Calculated properties

When RbSrCO<sub>3</sub>F [P-6m2, no. 187] ((10-10)-plane biaxial strain: +2%, cell clamped out of plane) is calculated with r2SCAN+D3(BJ)-ATM, the calculated bandgap energy is 4.67 eV.